Simulation summary

Sc3P2 (Pnma), (101) surface, ending in P (out of Sc2P) over 2 Sc (out of Sc2P) and ScP by r2SCAN → tensile surface stress averaged over directions 0.9 N/m
PdCaF<sub>4</sub> (I4/mcm, No. 140), (001) surface, terminated by half a layer of Pd over 2 F by r2SCAN → tensile surface stress averaged over directions -1.0 N/m
Co<sub>4</sub>Fe<sub>3</sub>Si (I4/mmm, No. 139), (114) surface, terminated by Co4Fe3Si over Co4Fe3Si by r2SCAN → tensile surface stress averaged over directions 3.1 N/m
CoTaGe (Pnma, No. 62), (210) surface, terminated by Ge over Ta by r2SCAN → tensile surface stress averaged over directions 2.4 N/m